First-principles data

| formula | symmetry | system | functional | remark | result |
|---|---|---|---|---|---|
| amorphous indium gallium zinc oxide with an atomic ratio of In:Ga:Zn = 1:2:1 | - | O atom (bonded to 2 Ga and 1 Zn; 3.10 Å from the defect) at interstitial H (charge -1; as H on metal; nearest metals Ga at 1.6 Å, Ga at 2.7 Å, Zn at 2.7 Å, Zn at 3.0 Å and Zn at 3.3 Å) | LAK on r2SCAN geometries | such values missed their lab check; a learned potential made the glass; usually not the lowest form at this charge | quadrupole coupling C_Q of ¹⁷O 4.61 MHz |
| amorphous SiO2 with 4.1 OH per nm² | - | band of the torsion of OH bonded to Hf (one mode per cell) at the reacting site before the step O-H* + O-Hf(OH)3* → (O)2Hf(OH)2* + H2O (earlier: HfCl4 binds at O-H and loses Cl as HCl, then H2O replaces the grafted group's Cl with OH, releasing HCl (three times)), 1.5 nm² cell | DFT (PBEsol) | not checked against measurements; one small patch, and a learned potential made the glass; less sure, as it couples to atoms that were held; rough, from few k-points | infrared intensity (per cell, summed over both in-plane directions) 140 km/mol |
| CH_S in free-standing monolayer 1T-ZrS2 | - | - | rev-vdW-DF2 | a carrier spreads over the cell; one charge is never the lowest in HSE06 (negative U); such values missed their lab check | transition level above valence band (+1/0) 0.52 eV; transition level below conduction band (+1/0) 0.62 eV; transition level relative to the vacuum level (+1/0) -6.08 eV; transition level above valence band (0/-1) 0.22 eV; transition level below conduction band (0/-1) 0.92 eV; transition level relative to the vacuum level (0/-1) -6.38 eV |
| zirconium nitride (ZrN) | Fm-3m | free-standing 1.07 nm diameter [110] nanowire, 24 atoms per repeat, as Zr12N12 | RPBE on rescaled r2SCAN geometries | - | largest atomic magnetic moment 0.38 μB; lowest atomic magnetic moment (negative if opposed to the largest) -0.38 μB; net sum of the atomic magnetic moments (per 24-atom cell) 0.00 μB |
| 3C-silicon carbide | F-43m | Be at the Si position, 3C polytype, charge 0, spin 1, about C2v symmetry, nucleus: C with 4 Si at 1.89 to 1.90 Å, 3.0 Å from the atom with the most spin, mean of 2 alike | r2SCAN on HSE06 geometries | in a test radical the isotropic part was over 25% off the all-electron value | isotropic ¹³C hyperfine coupling a 6.93 MHz; axial ¹³C hyperfine coupling b (A∥ = a + 2b) 2.83 MHz |
| HfZrO4 | Pc | Ag on Hf's site, polar orthorhombic phase, Hf and Zr in alternate (001) planes, charge +1, spin 1, about C1 symmetry, nucleus: O with 2 Hf at 2.09 to 2.13 Å, 1 O at 2.19 Å and 1 Zr at 2.20 Å, 6.3 Å from the atom with the most spin | HSE06 hybrid DFT | a lower, rearranged state exists | net p spin on the atom (in its PAW sphere) 0.306 electrons |
| N-covered Ru(10-10) at a coverage of 4.4 N atoms/nm², starting from the clean surface | - | 0.92 nm² cell | rev-vdW-DF2//r2SCAN+rVV10 | r2SCAN+rVV10 missed its lab check on level shifts; r2SCAN+rVV10's magnetism here may be an artefact | work function 5.60 eV; change in work function from the unmodified surface 0.59 eV |
| amorphous In-Ga mixed oxide with a molar In-to-Ga ratio of 1:1 | - | In atom (bonded to 5 O; 3.51 Å from the defect) at an O vacancy holding one H (charge -1; as H on metal; the missing O was bonded to 2 In and 2 Ga; nearest metals Ga at 1.9 Å, In at 2.1 Å, In at 2.2 Å, Ga at 2.3 Å and Ga at 3.6 Å) | r2SCAN meta-GGA | such values missed their lab check, which had only other elements; a learned potential made the glass; metals trap two of the electrons, and in HSE06 such forms are almost never as stable as charge +1 | quadrupole coupling C_Q of ¹¹⁵In 306 MHz; field-gradient asymmetry η 0.77 |
| reaction H2O* + O* → 2 OH* on Ni-terminated δ-Ni2Si(100) (axes b < a < c) precovered with 15.3 Si per nm² | - | 1.05 nm² cell | RPBE//rev-vdW-DF2 | not checked against measurements | reaction energy (each species adsorbed separately) -0.40 eV |
| magnesium oxide (MgO) | - | C at the O position, net spin 1 μB at charge +3 and 2 μB at charge +2, in a metastable form at charge +2 | HISS | it has rearranged away from the named sites; one charge is never the lowest (negative U); such barriers missed their lab check, and real ones can be far lower | Marcus capture barrier (electron capture at charge +3) 0.28 eV; classical capture barrier from the configuration-coordinate curves (hole capture at charge +2) 1.88 eV; Marcus capture barrier (hole capture at charge +2) 1.34 eV |
| hydroxylated (0001) surface of wurtzite ZnO with 5.6 bridging OH groups per nm² | - | O atom (in C3H9O3Sn; bonded to C and Sn; one of 2 alike) of the adsorbed product of the step O-H* + Sn(OMe)4 → O-Sn(OMe)3* + MeOH, coverage 0.92 per nm² | PBEsol ΔSCF on r2SCAN+rVV10 geometries | its lab check passed, but had no case like this; the slab has an unscreened polarization field; the slab's own field lowers the top's lines by roughly 0.2 eV against the substrate's; the product may have lower forms | core-level O 1s binding energy (from the vacuum level of the adsorbate-free surface, calibrated to one measured line) 534.31 eV; core-level O 1s binding-energy shift (relative to the substrate's own line) 0.79 eV |
| Ti2AlC | P6_3/mmc | vacancy-mediated Y diffusion, on Al's site, paired with a vacancy of Al | r2SCAN meta-GGA | this method missed its lab check; diffusion in real samples may be far faster | activation energy of diffusion with equilibrium vacancies (against bulk Al) 3.85 eV |
| monoclinic hafnium oxide | - | Ni interstitial defect, in its lowest form at each charge | HSE06 hybrid DFT | not checked against measurements | transition level above valence band (+1/0) 4.58 eV; pressure coefficient of the transition level's height above the valence band (+1/0) -8 meV/GPa; pressure coefficient of the transition level's depth below the conduction band (+1/0) 9 meV/GPa |
| Re | P63/mmc | Pt on Re's site at the I2 stacking fault on (0001) | r2SCAN meta-GGA | - | Bader charge of Pt (on the site nearest the fault plane) -0.87 e; distance from Pt to its nearest atom (on the site nearest the fault plane) 2.751 Å; Bader charge of Pt (far from the fault) -0.89 e; distance from Pt to its nearest atom (far from the fault) 2.735 Å; relaxation volume (far from the fault) -0.2 Å³ |
| amorphous indium gallium zinc oxide with an atomic ratio of In:Ga:Zn = 1:3:2 | - | H atom (neighbours In at 1.80 Å (which has 4 O), Zn at 2.13 Å (4 O); nearest O at 2.49 and 2.62 Å) at an O vacancy with one H 2.4 Å away (charge 0; as H on metal; the missing O was bonded to 2 In, 1 Ga and 1 Zn; the metals nearest to the vacant site are In at 2.0 Å, In at 2.1 Å, Ga at 2.2 Å, Zn at 2.5 Å and Zn at 3.6 Å) | LAK on r2SCAN geometries | not checked against measurements; a learned potential made the glass; this form is never the stable one in HSE06 | isotropic ¹H hyperfine coupling 28 MHz; principal ¹H hyperfine value (smallest in size) 25.0 MHz; principal ¹H hyperfine value (middle in size) 25.8 MHz; principal ¹H hyperfine value (largest in size) 33.2 MHz |
| anatase TiO2 (I41/amd) with W on 6.25% of the Ti sites (1.8×10²¹ cm⁻³) | - | periodic array of neutral dopants, at the undoped r2SCAN lattice, no spin-orbit coupling | TASK on r2SCAN geometries | not checked against measurements | shift on doping of the lowest level into which the conduction band edge splits (majority spin) -0.367 eV; spectral weight of the lowest level into which the conduction band edge splits (majority spin) 51 %; shift on doping of the second-lowest level into which the conduction band edge splits (majority spin) 0.174 eV; spectral weight of the second-lowest level into which the conduction band edge splits (majority spin) 45 % |
| amorphous In-Ga mixed oxide with a molar In-to-Ga ratio of 1:5 | - | Ga atom (bonded to 5 O; 3.65 Å from the defect) at an O vacancy holding one H (charge +1; as H on metal; the missing O was bonded to 3 Ga; nearest metals Ga at 1.5 Å, Ga at 1.9 Å, Ga at 3.4 Å, Ga at 3.6 Å and Ga at 3.6 Å) | r2SCAN meta-GGA | such values missed their lab check; a learned potential made the glass; includes a lasting rearrangement of the glass | quadrupole coupling C_Q of ⁷¹Ga 17.7 MHz; field-gradient asymmetry η 0.35 |
| N replacing O near the interface between an Al2O3 overlayer and GaN(0001) | - | 4.6 Å into the amorphous Al2O3 from interface 2, the N face, (000-1), of GaN against Al2O3, at a site bonded to 3 Al | HSE06 hybrid DFT | one site in one model; this method missed its lab check; includes rebonding | vertical level above valence band of GaN (charge +1 to 0) 2.61 eV; relaxation energy after the vertical transition (charge +1 to 0) 1.64 eV; mass-weighted displacement ΔQ between the charge states (+1/0) 5.1 amu^½ Å |
| interstitial B at the Σ5 (210)[001] symmetric tilt grain boundary in CsCl-type NiAl | - | one B atom per 0.37 nm² of boundary, pulled along its normal at 0 K with the lateral lattice held, 88-site bicrystal 5.7 Å across at its narrowest with boundaries 14 Å apart, strain counted from the clean bicrystal's length, tension positive | RPBE | - | normal stress (at 0% strain) -1.6 GPa; normal stress (at 3% strain) 4.3 GPa; normal stress (at 6% strain) 8.8 GPa; normal stress (at 9% strain) 12.7 GPa; normal stress (at 12% strain) 15.7 GPa; normal stress (at 13.5% strain) 16.4 GPa |
| Co replacing Al at the coincidence heterointerface of RuAl(110) and the N-terminated (111) face of TiN | - | substituting on the most open Al site, one solute atom per 1.64 nm², matched at 13:21 surface cells, rotated by 11.3°, TiN strained by 1.7% and -1.2% | r2SCAN meta-GGA | not checked against measurements; an idealized interface, with no sites tried inside the TiN | segregation energy from a substitutional site in bulk RuAl (negative if bound) 0.08 eV |
| loss of one H atom from adsorbed BH3 to the Mo(110) surface, leaving BH2* and H*, at a N(CH3)2 precoverage of 4.5 per nm² | - | 1.12 nm² cell | rev-vdW-DF2 | the layer rearranges into a higher form than its reference, and a lower one may exist | B-H distance in the transition state (breaking bond) 1.59 Å; magnitude of the transition state's imaginary frequency (rigid slab) 504 cm-1; net Bader charge on the adsorbate in the transition state -0.91 e; zero-point correction to the forward barrier -0.10 eV |
| gas-phase dissociation Sc(OEt)3 → Sc(OEt)2 + OEt | - | - | PBE0-D3(BJ)//ωB97X-D3(BJ) | not checked against measurements; a structure keeps a stray imaginary mode | bond dissociation energy at 0 K 4.63 eV |
| antimony-doped anatase TiO2 (I41/amd), 1.56% Ti-site substitution, 4.6×10²⁰ cm⁻³ | - | periodic array of neutral dopants, at the undoped r2SCAN lattice, no spin-orbit coupling | r2SCAN meta-GGA | not checked against measurements | number of free electrons per dopant 1 |
| amorphous In-Zn oxide (In:Zn = 1:1) | - | O atom (bonded to 1 In and 2 Zn at 1.87 to 2.03 Å), defect-free, quenched sample 5 | r2SCAN meta-GGA | such values missed their lab check; a learned potential made the glass | quadrupole coupling C_Q of ¹⁷O 4.52 MHz; field-gradient asymmetry η 0.82 |
| V_O–F complex near the interface of SiO2 with Si(001), model 2 | - | 0.8 Å into the Si from interface 1 | TASK | one site in one model; shallow levels aren't counted | stable charge with the Fermi level at the VBM of Si 1 e; stable charge with the Fermi level at the CBM of Si -1 e |
| ruthenium dioxide (RuO2) | P4_2/mnm | rutile-type structure, in shear on (010) along [001], other stresses relaxed | r2SCAN meta-GGA | run without spin, though a magnetic state lies lower at the highest stress | distance between the Ru-O neighbours that the load stretches most (at 0% shear strain) 1.984 Å; distance between the Ru-O neighbours that the load stretches most (at 1.4% shear strain) 1.988 Å; distance between the Ru-O neighbours that the load stretches most (at 3.5% shear strain) 1.994 Å; distance between the Ru-O neighbours that the load stretches most (at 7% shear strain) 2.004 Å; distance between the Ru-O neighbours that the load stretches most (at 10.5% shear strain) 2.015 Å; distance between the Ru-O neighbours that the load stretches most (at 14% shear strain) 2.026 Å |
| a 6-layer stack of BN in Ab Bc Ab Ca Ab Bc stacking | - | sites lettered from the bottom, anions in capitals | rev-vdW-DF2 with spin-orbit coupling | not checked against measurements | share of the valence band maximum on layer 6 from the bottom 0.00 %; conduction band minimum relative to the vacuum above (at M) -1.651 eV; share of the conduction band minimum on layer 1 from the bottom 5 %; share of the conduction band minimum on layer 2 from the bottom 36 %; share of the conduction band minimum on layer 3 from the bottom 22 %; share of the conduction band minimum on layer 4 from the bottom 17 % |
| amorphous Ga-Zn oxide (Ga:Zn = 2:1) | - | O atom (bonded to 2 Ga and 1 Zn; to 2 Ga and 2 Zn without the defect; 3.10 Å from the defect) at interstitial H (charge -1; as H on metal; nearest metals Zn at 1.7 Å, Ga at 1.7 Å, Ga at 3.2 Å, Ga at 3.3 Å and Ga at 3.4 Å) | r2SCAN meta-GGA | such values missed their lab check; a learned potential made the glass; usually not the lowest form at this charge; includes a lasting rearrangement of the glass | quadrupole coupling C_Q of ¹⁷O 4.73 MHz; field-gradient asymmetry η 0.59 |
| amorphous InGaZnO4 | - | Ga atom (with a share of the trapped electrons; neighbours O at 1.87, 1.89 and 1.90 Å; nearest metal Zn at 2.63 Å; 1.89 Å from the defect) at an O vacancy holding one H (charge -1; as H on metal; the missing O was bonded to 1 Ga and 3 Zn; nearest metals Zn at 1.6 Å, Zn at 1.8 Å, Ga at 1.9 Å, Zn at 2.0 Å and In at 3.4 Å) | LAK on r2SCAN geometries | such values missed their lab check; a learned potential made the glass; metals trap two of the electrons, and in HSE06 such forms are almost never as stable as charge +1 | quadrupole coupling C_Q of ⁷¹Ga -11.1 MHz; field-gradient asymmetry η 0.58 |
| SiO2 on Si3N4 | - | N atom (bonded to 1 N at 1.43 Å and 2 Si at 1.72 to 1.74 Å; 3.5 Å from the defect's centre; 3.0 Å into the amorphous Si3N4 from the interface) at interstitial O (charge 0; 0.5 Å into the amorphous Si3N4 from the interface) in a stack | HSE06 hybrid DFT | one small model of the interface | intrinsic-atomic-orbital (IAO) charge of N (ground state) -0.75 e |
| CH3CH2I* → CH3CHI* + H* on Ir(111) with 2.5 Me-amd per nm² | - | 1.61 nm² cell, Me-amd: N,N'-dimethylacetamidinate | optB88-vdW//rev-vdW-DF2 | the same calculation in rev-vdW-DF2 missed its lab check on clean surfaces' barriers | activation barrier from the adsorbed reactant 1.11 eV; reverse activation barrier from the separately adsorbed products 1.38 eV |
| V_O–Al complex (2 Al in place of 2 Hf adjacent to the vacancy) near the HfO2/InGaZnO4 interface (both amorphous) | - | 5.7 Å into the amorphous HfO2 from interface 1 | TASK | one site in one model; the glass itself may hold the carrier; the defect moves or rebonds away from this site; includes a wider rearrangement of the stack; the same calculation in HSE06 missed its lab check | transition level above valence band of amorphous InGaZnO4 (+2/0) 0.50 eV |